According to DD-PBE0 on HSE06 geometries, a substitutional Ge atom next to the N interstitial (Ge_{Si}–N_{i}) in diamond cubic Si (q = 0, S = 1/2, approximate Cs symmetry) has a net spin on all the Ge atoms of 0.00 electrons, a net spin on all the N atoms of 0.02 electrons and a net spin on all the Si atoms of 0.98 electrons.